{"compound": "gaseous Sn(iPr)(NMe2)", "system": "name: (dimethylamido)(isopropyl)tin", "method": "G0W0@ωB97X-D3(BJ)//ωB97X-D3(BJ)", "remark": "not checked against measurements", "E_B of occupied level 2 (numbered from the HOMO, degenerate levels grouped) [eV]": 8.4, "E_B of occupied level 3 (numbered from the HOMO, degenerate levels grouped) [eV]": 10.2, "E_B of occupied level 4 (numbered from the HOMO, degenerate levels grouped) [eV]": 11.9, "E_B of occupied level 5 (numbered from the HOMO, degenerate levels grouped) [eV]": 12.0, "E_B of occupied level 6 (numbered from the HOMO, degenerate levels grouped) [eV]": 12.9, "E_B of occupied level 7 (numbered from the HOMO, degenerate levels grouped) [eV]": 13.2}
{"compound": "gaseous SbH2(SiMe3)", "system": "name: dihydrido(trimethylsilyl)antimony", "method": "G0W0@ωB97X-D3(BJ)//ωB97X-D3(BJ)", "remark": "not checked against measurements", "E_B of occupied level 2 (numbered from the HOMO, degenerate levels grouped) [eV]": 10.2, "E_B of occupied level 3 (numbered from the HOMO, degenerate levels grouped) [eV]": 11.1, "E_B of occupied level 4 (numbered from the HOMO, degenerate levels grouped) [eV]": 11.9, "E_B of occupied level 5 (numbered from the HOMO, degenerate levels grouped) [eV]": 13.8, "E_B of occupied level 6 (numbered from the HOMO, degenerate levels grouped) [eV]": 14.0, "E_B of occupied level 7 (numbered from the HOMO, degenerate levels grouped) [eV]": 14.5}
{"compound": "gaseous InMe2(OtBu)", "system": "name: (tert-butoxo)dimethylindium", "method": "G0W0@ωB97X-D3(BJ)//ωB97X-D3(BJ)", "remark": "not checked against measurements", "E_B of occupied level 2 (numbered from the HOMO, degenerate levels grouped) [eV]": 9.8, "E_B of occupied level 3 (numbered from the HOMO, degenerate levels grouped) [eV]": 11.7, "E_B of occupied level 4 (numbered from the HOMO, degenerate levels grouped) [eV]": 12.0, "E_B of occupied level 5 (numbered from the HOMO, degenerate levels grouped) [eV]": 12.9, "E_B of occupied level 6 (numbered from the HOMO, degenerate levels grouped) [eV]": 13.2, "E_B of occupied level 7 (numbered from the HOMO, degenerate levels grouped) [eV]": 13.8}